GdYZr3N5 [Cm] / r2SCAN (remark: the magnetic order is undecided) / largest atom-resolved magnetic moment: 6.87 Bohr magnetons / μ_0M: 0.62 T / abs(P(E_F)): 2 % / FM stabilisation energy against the most favourable competing order: 2 meV per magnetic atom
monoclinic Cr2O5 [C2/c] / r²SCAN+U / largest atom-resolved magnetic moment: 1.27 Bohr magnetons / μ_0M: 0.35 T / abs(P(E_F)): 100 % / FM stabilisation energy against the most favourable competing order: 56.8 meV per magnetic atom
hexagonal SnNb3S6 [P63/mcm] / r2SCAN / volume per atom: 21.3 Å^3/atom
triclinic Li3Al2H8(BH4) [P1] / r2SCAN / volume per atom: 12.2 Å^3/atom